crystal	space group	case	theory	remark	result
Cd2SSe	P3m1	P3m1 order with 50% unlike pairs	PBEsol	-	calculated band gap 0.7 eV
AgH4GaO4	P2/m	-	PBE	-	calculated lowest direct bandgap 1.038 eV
scandium gold iron oxide (ScAu2FeO4)	C2/m	(001) in-plane biaxial strain of +0.5%	r²SCAN	-	maximum atom-resolved spin moment 4.056 μB; strain energy 0.341 meV/atom; average in-plane normal stress (+ tensile, − compressive) 1.130 GPa
L11 PtCu	R-3m	-	LDA	doubtful	average DOS within approximately ±0.2 eV of the Fermi level 0.420 states/eV per atom